{"formula": "amorphous Ga-Zn oxide (Ga:Zn = 1:2)", "case": "Ga atom (bonded to 4 O; 3.27 Å from the defect) at interstitial H (charge -1; as H on metal; nearest metals Zn at 1.6 Å, Zn at 1.8 Å, Ga at 2.8 Å, Ga at 2.9 Å and Ga at 3.1 Å)", "xc": "LAK on r2SCAN geometries", "remark": "such values missed their lab check; a learned potential made the glass; usually not the lowest form at this charge", "quadrupole coupling C_Q of ⁷¹Ga [MHz]": 6.7}
{"formula": "amorphous InGaZnO4 of low density (4.75 g/cm³)", "case": "Ga atom (with a share of the trapped electrons; neighbours O at 1.84, 1.88 and 1.88 Å; nearest metal In at 2.64 Å; 4.38 Å from the defect) at an O vacancy holding one H (charge -1; as H on metal; the missing O was bonded to 1 In, 1 Ga and 2 Zn; nearest metals Zn at 1.7 Å, Ga at 2.0 Å, Zn at 2.3 Å, In at 2.5 Å and Zn at 3.2 Å)", "xc": "r²SCAN", "remark": "such values missed their lab check; a learned potential made the glass; it may ionize in a larger cell; metals trap two of the electrons, and in HSE06 such forms are almost never as stable as charge +1", "quadrupole coupling C_Q of ⁷¹Ga [MHz]": 10.9, "field-gradient asymmetry η": 0.62}
{"formula": "Ga₂O₃ (amorphous)", "case": "Ga atom (bonded to 4 O; 3.66 Å from the defect) at interstitial H (charge -1; as a hydroxyl; nearest metals Ga at 2.4 Å, Ga at 2.7 Å, Ga at 3.6 Å, Ga at 3.7 Å and Ga at 3.7 Å)", "xc": "r²SCAN", "remark": "such values missed their lab check; a learned potential made the glass; metals trap two of the electrons, and in HSE06 such forms are almost never as stable as charge +1", "quadrupole coupling C_Q of ⁷¹Ga [MHz]": -23.0, "field-gradient asymmetry η": 0.55}
{"formula": "amorphous mixed oxide of indium, gallium and zinc in the atomic proportions 1:2:1", "case": "Ga atom (bonded to 4 O; 3.73 Å from the defect) at an O vacancy holding one H (charge +1; as H on metal; the missing O was bonded to 3 In and 1 Ga; nearest metals In at 1.9 Å, In at 2.5 Å, In at 2.6 Å, Ga at 2.7 Å and Zn at 3.0 Å)", "xc": "HSE06 on r2SCAN geometries", "remark": "such values missed their lab check; a learned potential made the glass; includes a lasting rearrangement of the glass", "quadrupole coupling C_Q of ⁷¹Ga [MHz]": 20.9}
{"formula": "amorphous In-Ga oxide (In:Ga = 1:5)", "case": "Ga atom (bonded to 5 O and 1 H; to 6 O without the defect; 1.98 Å from the defect) at an O vacancy holding one H (charge -1; as H on metal; the missing O was bonded to 3 Ga; nearest metals Ga at 1.9 Å, Ga at 2.0 Å, Ga at 2.6 Å, Ga at 3.2 Å and Ga at 3.4 Å)", "xc": "LAK on r2SCAN geometries", "remark": "such values missed their lab check; a learned potential made the glass; metals trap two of the electrons, and in HSE06 such forms are almost never as stable as charge +1", "quadrupole coupling C_Q of ⁷¹Ga [MHz]": 27.0}
{"formula": "amorphous mixed oxide of indium, gallium and zinc in the atomic proportions 3:1:1", "case": "Ga atom (bonded to 5 O; 2.96 Å from the defect) at interstitial H (charge -1; as a hydroxyl; nearest metals Zn at 2.3 Å, Zn at 2.5 Å, In at 2.5 Å, In at 2.8 Å and Ga at 3.0 Å)", "xc": "r²SCAN", "remark": "such values missed their lab check; a learned potential made the glass; metals trap two of the electrons, and in HSE06 such forms are almost never as stable as charge +1; includes a lasting rearrangement of the glass", "quadrupole coupling C_Q of ⁷¹Ga [MHz]": -15.9, "field-gradient asymmetry η": 0.08}
{"formula": "amorphous In-Ga-Zn oxide (In:Ga:Zn = 2:3:1)", "case": "Ga atom (neighbours O at 1.83, 1.86 and 1.89 Å; H at 1.62 Å; nearest metal Ga at 2.81 Å; 1.62 Å from the defect) at an O vacancy holding one H (charge -1; as H on metal; the missing O was bonded to 2 In, 1 Ga and 1 Zn; nearest metals In at 1.5 Å, In at 1.8 Å, In at 2.6 Å, In at 2.8 Å and Ga at 3.4 Å)", "xc": "r²SCAN", "remark": "such values missed their lab check; a learned potential made the glass; metals trap two of the electrons, and in HSE06 such forms are almost never as stable as charge +1", "quadrupole coupling C_Q of ⁷¹Ga [MHz]": 15.2, "field-gradient asymmetry η": 0.76}
{"formula": "amorphous Ga-Zn mixed oxide with a molar Ga-to-Zn ratio of 5:1", "case": "Ga atom (bonded to 4 O; 2.49 Å from the defect) at an O vacancy (charge 0; the missing O was bonded to 3 Ga; nearest metals Ga at 1.5 Å, Ga at 1.9 Å, Ga at 2.5 Å, Ga at 3.1 Å and Ga at 3.5 Å)", "xc": "LAK on r2SCAN geometries", "remark": "such values missed their lab check; a learned potential made the glass", "quadrupole coupling C_Q of ⁷¹Ga [MHz]": -25.6}
{"formula": "amorphous mixed oxide of indium, gallium and zinc in the atomic proportions 1:3:2", "case": "Ga atom (bonded to 4 O at 1.83 to 1.85 Å), defect-free, quenched sample 3", "xc": "r²SCAN", "remark": "such values missed their lab check; a learned potential made the glass", "quadrupole coupling C_Q of ⁷¹Ga [MHz]": 15.9, "field-gradient asymmetry η": 0.45}
{"formula": "amorphous In-Ga-Zn oxide (In:Ga:Zn = 3:1:2)", "case": "Ga atom (bonded to 4 O; 3.38 Å from the defect) at an O vacancy holding one H (charge -1; as H on metal; the missing O was bonded to 2 In, 1 Ga and 1 Zn; nearest metals Zn at 1.9 Å, Ga at 2.0 Å, In at 2.1 Å, In at 2.4 Å and Ga at 3.4 Å)", "xc": "r²SCAN", "remark": "such values missed their lab check; a learned potential made the glass; it may ionize in a larger cell; metals trap two of the electrons, and in HSE06 such forms are almost never as stable as charge +1", "quadrupole coupling C_Q of ⁷¹Ga [MHz]": 18.6, "field-gradient asymmetry η": 0.86}
{"formula": "amorphous mixed oxide of indium, gallium and zinc in the atomic proportions 2:2:1", "case": "Ga atom (bonded to 4 O at 1.84 to 1.91 Å), defect-free, quenched sample 2", "xc": "HSE06 on r2SCAN geometries", "remark": "such values missed their lab check; a learned potential made the glass", "quadrupole coupling C_Q of ⁷¹Ga [MHz]": 16.4}
{"formula": "amorphous mixed oxide of indium, gallium and zinc in the atomic proportions 1:4:1", "case": "Ga atom (bonded to 4 O; 3.90 Å from the defect) at interstitial H (charge -1; as a hydroxyl; nearest metals Ga at 2.4 Å, Ga at 2.5 Å, In at 2.6 Å, Ga at 2.7 Å and In at 2.9 Å)", "xc": "LAK on r2SCAN geometries", "remark": "such values missed their lab check; a learned potential made the glass; metals trap two of the electrons, and in HSE06 such forms are almost never as stable as charge +1; includes a lasting rearrangement of the glass", "quadrupole coupling C_Q of ⁷¹Ga [MHz]": 21.6}
{"formula": "amorphous mixed oxide of indium, gallium and zinc in the atomic proportions 1:3:6", "case": "Ga atom (neighbours O at 1.78, 1.80 and 1.85 Å; H at 1.78 Å; nearest metal Zn at 3.04 Å; 1.78 Å from the defect) at an O vacancy holding one H (charge -1; as H on metal; the missing O was bonded to 1 Ga and 3 Zn; nearest metals Ga at 1.8 Å, Zn at 1.9 Å, Zn at 2.2 Å, Zn at 2.6 Å and Zn at 3.3 Å)", "xc": "LAK on r2SCAN geometries", "remark": "such values missed their lab check; a learned potential made the glass; metals trap two of the electrons, and in HSE06 such forms are almost never as stable as charge +1", "quadrupole coupling C_Q of ⁷¹Ga [MHz]": 27.5, "field-gradient asymmetry η": 0.83}